Calculated properties

DD-RSH-CAM predicts that Cr_Hf in ordered Hf0.5Zr0.5O2 [P-1] (atomically ordered alloy) (remark: less sure for a partly filled d or f shell; this method missed its lab check) has a trap level Et − Ev (-2/-1) of 4.97 eV and a trap depth Ec − Et (-2/-1) of 1.55 eV.